formula	theory	barrier height for holes going from the film to the substrate [eV]	barrier height for electrons going from the substrate to the film [eV]
CaHI (001) (P4/nmm)/CaSnO3 (0001) (R-3) interface	r2SCAN+rVV10 with HSE06 band edges	-0.767	-1.66
CdTe (100) (F-43m)/CuAlO2 (01-12) (R-3m) interface	r2SCAN+rVV10 with HSE06 band edges	1.12	-1.09
AlGaN2 (110) (Pmc21) [wurtzite (10-10)]/CaMg2N2 (0001) (P-3m1) interface, fit 2	r2SCAN+rVV10 with HSE06 band edges	-1.27	-0.190
Pbam Bi2Al4O9(010) on P42/mnm CoF2(100)	r2SCAN+rVV10 with HSE06 band edges	-0.506	-1.61